DFT results

1. gaseous CHF2CF2CHF2⁻, doublet, in loosely held pieces, anion of: 1,1,2,2,3,3-hexafluoropropane: ωB97X-D3(BJ) (remark: the ion is at best metastable) shortest C–F distance 1.349 Å, shortest C–H distance 1.106 Å, shortest C-C distance 1.480 Å